First-principles data

Task: estimate the ωB97X-D3(BJ) result for gaseous AsOBr⁻ (doublet, anion of: bromooxoarsenic).
Answer: r(As-O) 1.650 Å, r(As-Br) 2.542 Å and angle between the As–Br and As–O bonds 106 °

Q: What does ωB97X-D3(BJ) give for gaseous As(OH)2⁻ (singlet, anion of: dihydroxoarsenic)?
A: The As–O distance (center to ligand) is 1.874 Å and the O–As–O angle is 98 °.

Q: What does ωB97X-D3(BJ) give for gaseous AsOCl⁻ (doublet, anion of: chlorooxoarsenic)?
A: The r(As-O) is 1.651 Å, the r(As-Cl) is 2.371 Å and the angle between the As–Cl and As–O bonds is 106 °.

Task: estimate the ωB97X-D3(BJ) result for gaseous AsO2I⁻ (doublet, anion of: iododioxoarsenic).
Answer: As–O distance (center to ligand) 1.644 Å, r(As-I) 2.712 Å, angle between the As–I and As–O bonds 107 ° and O–As–O angle 121 °

Task: estimate the ωB97X-D3(BJ) result for gaseous AsO2F⁻ (doublet, anion of: fluorodioxoarsenic).
Answer: As–O distance (center to ligand) 1.652 Å, r(As-F) 1.805 Å, angle between the As–F and As–O bonds 105 ° and O–As–O angle 122 °

Q: What does ωB97X-D3(BJ) give for gaseous AsOCl (name: chlorooxoarsenic)?
A: The r(As-O) is 1.598 Å, the r(As-Cl) is 2.180 Å and the angle between the As–Cl and As–O bonds is 106 °.

Task: estimate the B3LYP-D4/C-PCM result for the intermediate in the aqueous cleavage of the As-O bond of As(OH)2-OAs(OH)2 (a cluster model of the native oxide of a III-V compound of As) by water (3 further explicit waters, in pure water, associative path; at this point: adduct).
Answer: As–O(leaving group) distance 2.343 Å

Q: What does ωB97X-D3(BJ) give for gaseous AsO2Cl⁻ (doublet, anion of: chlorodioxoarsenic)?
A: The As–O distance (center to ligand) is 1.647 Å, the r(As-Cl) is 2.316 Å, the angle between the As–Cl and As–O bonds is 106 ° and the O–As–O angle is 121 °.

Q: What does ωB97X-D3(BJ) give for gaseous As(O)H⁺ (doublet, rearranged, cation of: hydridooxoarsenic)?
A: The r(As-O) is 1.678 Å, the r(As-H) is 2.355 Å and the angle between the As–H and As–O bonds is 20 °.

Q: What does ωB97X-D3(BJ) give for gaseous AsO2H⁻ (doublet, anion of: hydridodioxoarsenic)?
A: The As–O distance (center to ligand) is 1.665 Å, the r(As-H) is 1.569 Å, the angle between the As–H and As–O bonds is 105 ° and the O–As–O angle is 121 °.

Task: estimate the ωB97X-D3(BJ) result for gaseous As(OH) (name: hydroxoarsenic).
Answer: r(As-O) 1.781 Å